orthorhombic nickel palladium oxide (NiPd₃O₄) (#65) by r2SCAN+U => magnetic moment per atom 0.00 μ_B/atom
rhombohedral lanthanum rhodium oxide (La₆RhO₁₂) (#148) by r²SCAN (remark: the magnetic order is undecided) => magnetic moment per atom 0.16 μ_B/atom
monoclinic titanium tantalum nitride (Ti₂Ta₂N₅) (#12) by r²SCAN => magnetic moment per atom 0.00 μ_B/atom
cubic tantalum rhodium carbide (Ta₄Rh₂C) (#227) by r²SCAN => magnetic moment per atom 0.00 μ_B/atom
tetragonal KHI₂ (#140) by r2SCANh => magnetic moment per atom 0.00 μ_B/atom
triclinic (NO)(SO₂)(BF₄) (#1) by rev-vdW-DF2 => magnetic moment per atom 0.00 μ_B/atom
hexagonal Na₂LiTaNb₂O₆ (#194) by r²SCAN => magnetic moment per atom 0.00 μ_B/atom
rhombohedral magnesium titanium tantalum nitride (Mg₄Ti₃TaN₈) (#166) by r²SCAN => magnetic moment per atom 0.00 μ_B/atom
tetragonal CdGa₆As₄Se₄ (#111) by r2SCAN+rVV10 => magnetic moment per atom 0.00 μ_B/atom
stannite Ag₂ZnSiSe₄ by HSEsol => magnetic moment per atom 0.00 μ_B/atom
trigonal ordered Sc₀.₅Ga₀.₅N (#156) by r2SCAN+rVV10 => magnetic moment per atom 0.00 μ_B/atom
MgCu2Ge (I41/amd) by r²SCAN => magnetic moment per atom 0.00 μ_B/atom
rhombohedral Ti-Zn compound TiZn₄ (#166) by r²SCAN => magnetic moment per atom 0.00 μ_B/atom
Zr4AlC4O (I4/m) by r²SCAN => magnetic moment per atom 0.00 μ_B/atom
orthorhombic Rb₂K₂CuCdSnAs (#51) by r²SCAN => magnetic moment per atom 0.00 μ_B/atom
orthorhombic La-Y compound La₂Y (#63) by r²SCAN => magnetic moment per atom 0.00 μ_B/atom
tetragonal ordered Sr₀.₅Ca₁.₅AlGeO₆ (#115) by r2SCAN+rVV10 (remark: the magnetic order is undecided) => magnetic moment per atom 0.04 μ_B/atom
α-germanium(II) telluride by HSE => magnetic moment per atom 0.00 μ_B/atom
La2YMg2 (I4/mmm) by r²SCAN => magnetic moment per atom 0.00 μ_B/atom
CaFeCoB6 (Imm2) by r²SCAN => magnetic moment per atom 0.00 μ_B/atom
monoclinic lithium tantalum oxide (LiTa₃O₈) (#15) by HSE => magnetic moment per atom 0.00 μ_B/atom
orthorhombic barium metaniobate (#38) by r²SCAN => magnetic moment per atom 0.00 μ_B/atom
Cr3VO6 (R3) by r2SCAN+U+rVV10 => magnetic moment per atom 0.10 μ_B/atom
hexagonal copper cobalt scandium oxide (Cu₃Co₂ScO₆) (#193) by r2SCAN+U => magnetic moment per atom 0.00 μ_B/atom